Simulation summary

At the optB88-vdW//r2SCAN+rVV10 level, the reaction CHO2* + H* → H2 + CO2* at a full inhibitor layer of HCOOH (bound by HCOOH + OH* → CHO2* + H2O; 4.5 per nm²) on amorphous Al2O3 with 7.2 OH per nm² (1.11 nm² cell) (remark: r2SCAN+rVV10 missed its lab check on layers' densities and losses; a product that is written as adsorbed lies loose; one patch of a glass that a learned potential made; other bonds change too; the initial surface has a lower form; the slab has a lower form) shows a reaction energy (to the separated products) of 0.77 eV.